V11Fe in Immm, (001) surface plane, 12.4 Å film by DFT-PBEsol => DOS within ~0.2 eV of E_F 1.354 states/eV per atom
TaPt in Pmma, (001) surface, 9.9 Å film by DFT-PBEsol => DOS within ~0.2 eV of E_F 0.881 states/eV per atom